bare (111)-oriented iridium surface, surface Ir atom (bonded to 9 Ir, and to C of the adsorbate; 0.1 Å above the adsorbate-free surface's top heavy atom; one of 2 alike) beside reacted CH2 (split into CH (on Ir) and H (on Ir)), coverage 0.98 per nm² by r²SCAN on r²SCAN+rVV10 geometries (remark: other products may be lower) -> Bader charge on Ir in the ground state 0.06 e, Bader charge on core-ionised Ir, counting the hole's positive charge -0.11 e